Computed values

Within TASK, a Si vacancy near the SiO2/4H-SiC interface, with SiO2 on both polar faces (0.7 Å into the 4H-SiC from interface 1, the Si face, (0001), of 4H-SiC against SiO2, at a site bonded to 3 C + 1 O) (remark: one site in one model; shallow levels aren't counted; the defect moves or rebonds away from this site; includes a wider rearrangement of the stack) is found to have a trap charge state in equilibrium with EF at Ev of 4H-SiC of 2 e and a stable charge state at the CBM of 4H-SiC of -3 e.
Within TASK, an O vacancy near where Al2O3 meets the (0001) face of 4H-SiC (5.9 Å deep in a-Al2O3 on Si-face 4H-SiC (0001), interface 1, 3 Al neighbours) (remark: one site in one model; shallow levels aren't counted; includes a wider rearrangement of the stack; a lower structure may be missing) is found to have a trap charge state in equilibrium with EF at Ev of 4H-SiC of 2 e and a stable charge state at the CBM of 4H-SiC of 0.00 e.